Computed values

- amorphous In-Ga-Zn-O (In:Ga:Zn = 2:1:3), 12 O atoms (those within 4 Å of the defect) at an O vacancy (charge 0; the missing O was bonded to 2 In and 2 Zn; nearest metals Zn at 1.6 Å, In at 1.7 Å, In at 2.4 Å, Zn at 2.4 Å and Zn at 3.7 Å): r2SCAN meta-GGA (remark: not checked against measurements; a learned potential made the glass) initial-state contribution to the mean oxygen 1s binding-energy shift from the same atoms in the absence of the defect -0.13 eV
- C14 Laves phase KPb₂, geometry optimized at the r²SCAN level: HSE06 hybrid DFT ρλ along the a axis at constant λ 22.0 ×10⁻¹⁶ Ω m², resistivity–mean free path product for transport along c, constant-λ approximation 22.7 ×10⁻¹⁶ Ω m², ratio λ/⟨σ⟩ of mean free path to direction-averaged conductivity (constant λ) 22.2 ×10⁻¹⁶ Ω m²
- monolayer MoS2, after adsorbing 2.9 F per nm², 1.40 nm² cell: rev-vdW-DF2//r²SCAN+rVV10 (remark: a rebuilt layer, which a real surface needn't reach; its electronic state is in doubt) vacuum level offset between the modified and unmodified surfaces (modified minus unmodified), referenced to the bulk-like region of the slab 0.19 eV
- amorphous InGaZnO4 of low density (5.24 g/cm³), O atom (bonded to 1 In, 1 Ga and 2 Zn at 1.87 to 2.38 Å), defect-free, quenched sample 7: r²SCAN with semicore states (remark: such values missed their lab check; a learned potential made the glass) ¹⁷O C_Q -2.23 MHz
- adsorbed NHN on Ni(111): r²SCAN+rVV10//rev-vdW-DF2 (remark: the same calculation in rev-vdW-DF2 missed its lab check) ΔE_form (ref. NH₃(g) and H₂(g)) 2.06 eV
- the reaction cyclo[C(CH2CH3)(O)CHCHCHCH]* → (EtCp)* + O* on Ir(111): rev-vdW-DF2 transition-state C–O bond length for the bond being broken 1.96 Å, ν_imag of the transition state (magnitude, slab frozen) 308 cm⁻¹, net charge on the adsorbate at the saddle point (Bader partitioning) -0.67 e, E_ZPE(TS) − E_ZPE(IS) -0.05 eV
- diamond cubic Si in Fd-3m, C on Si's site next to interstitial F, charge 0, spin 1/2, about Cs symmetry, nucleus: Si with 4 Si at 2.35 to 2.41 Å, 4.17 Å from the atom with the most spin, mean of 2 alike: DD-PBE0 on HSE06 geometries (remark: this charge is never the stable one; probably depends on the cell's size; the isotropic part lacks core polarization) isotropic part of the ²⁹Si hyperfine tensor -28.2 MHz, anisotropic ²⁹Si hyperfine constant b (A∥ = a + 2b) -0.28 MHz
- gaseous MnCpF, name: (cyclopentadienyl)fluoromanganese: r²SCAN-D4//ωB97X-D3(BJ) (remark: not checked against measurements) vertical ionisation energy (VIE) 8.12 eV, adiabatic IP 7.84 eV, EA_vert 0.19 eV
- amorphous In-Ga-Zn oxide (In:Ga:Zn = 1:2:1), O atom (bonded to 3 Ga; to 3 Ga and 1 Zn without the defect; 3.59 Å from the defect) at an O vacancy holding two H (charge +2; as one H on metal and a hydroxyl; the missing O was bonded to 2 In, 1 Ga and 1 Zn; nearest metals Zn at 2.0 Å, Ga at 2.1 Å, In at 2.5 Å, In at 2.9 Å and Ga at 3.2 Å): r2SCAN meta-GGA (remark: such values missed their lab check; a learned potential made the glass) ¹⁷O C_Q 3.78 MHz, EFG asymmetry parameter η 0.67
- am-Ga₂O₃, O atom (bonded to 3 Ga; 2.89 Å from the defect) (the lower in shift of 2 such) at an O vacancy (charge 0; the missing O was bonded to 4 Ga; nearest metals Ga at 1.4 Å, Ga at 2.0 Å, Ga at 2.1 Å, Ga at 2.2 Å and Ga at 3.4 Å): r2SCAN meta-GGA (remark: not checked against measurements; a learned potential made the glass; with the core hole its sign may differ) initial-state oxygen 1s core-electron binding energy minus its mean value in the film without defects -0.09 eV, initial-state oxygen 1s core-electron binding energy minus that of the same atom without the defect -0.07 eV
- reaction RhCp(CO)2* → Rh(cyclo[CCHCHCHCH])(CO)2* + H* on Rh(111) precovered with 5.7 CO per nm², 1.57 nm² of surface per periodic cell: harmonic transition-state theory on optB88-vdW//rev-vdW-DF2 (remark: the same calculation in rev-vdW-DF2 missed its lab check on clean surfaces' barriers; the barrier may be too high, as the path starts above the reactants' lowest state) log10 k_fwd (s⁻¹) at 200 °C 3.9, log10 k_fwd (s⁻¹) at 300 °C 5.4, log10 k_fwd (s⁻¹) at 400 °C 6.5, log₁₀(k_−1/s⁻¹), reverse step, per site with θ = 1 for each reacting adsorbate, T = 300 °C 2.2, log10 of the reactive sticking coefficient at 300 °C, neglecting site blocking by the layer 0.0
- gaseous Mo(cod)(CO)3⁻, doublet, anion of: tricarbonyl(1,5-cyclooctadiene)molybdenum: ωB97X-D3(BJ) stockholder (Hirshfeld) charge on Mo 0.26 e, Hirshfeld charge on the 1,5-cyclooctadiene ligand -0.51 e, lowest CO ligand charge (Hirshfeld) -0.27 e, highest net charge on an individual carbonyl ligand from Hirshfeld population analysis -0.22 e, Hirshfeld spin population ρ_spin(Mo) 0.32, Hirshfeld spin population on the 1,5-cyclooctadiene ligand 0.34